First-principles data

Pd2MgSc2 (Immm) by DFT-r2SCAN → states at the Fermi level per eV per atom of its element (Sc 3d) 1.13, states at the Fermi level per eV per atom of its element (Pd 4d) 0.12